{"formula": "ThPd2GeSi", "sg": "I4mm", "xc": "r2SCAN+rVV10", "E_f [eV atom⁻¹]": -0.92}
{"formula": "ZnIn2Te2O10", "sg": "P4_2/mnm", "xc": "HSE06+D3", "net magnetic moment μ [Bohr magnetons per atom]": 0.00}
{"formula": "Si dimer terminated by Br on the left atom and NH2 on the right at a strain of −1%", "xc": "VASP (PBE, half hole)", "N 1s XPS peak shift [eV]": -0.39}
{"formula": "ZrIr4AuAl2", "sg": "P4/mmm", "xc": "r2SCAN meta-GGA", "E_f [eV atom⁻¹]": -0.82}
{"formula": "LiLu2Pd", "sg": "Fm-3m", "case": "(100) slab", "xc": "r2SCAN meta-GGA", "surface energy [J/m²]": 1.09}
{"formula": "Rb2Si3B2O10", "sg": "I212121", "xc": "HSE06 hybrid DFT", "calculated minimum direct band gap [eV]": 6.73}
{"formula": "Zn2ZrON2", "sg": "R3m", "xc": "HSE06+D3", "mean atomic volume [Å^3/atom]": 11.9}
{"formula": "Al2O3: α-Al2O3 with 1 C, 2 O and 2 H added, and 1 Al removed, in charge state −1, structure 1027c6", "xc": "r2SCAN meta-GGA", "net change in energy since the start [eV]": -2.93}